compound & space group & case & method & max. atomic spin moment m$_s$ [μ_B] \\
\hline
Rb4RuO4 & C2/m & +3.38% shear strain between [100] and [010] & vdW-DF-cx & 1.234 \\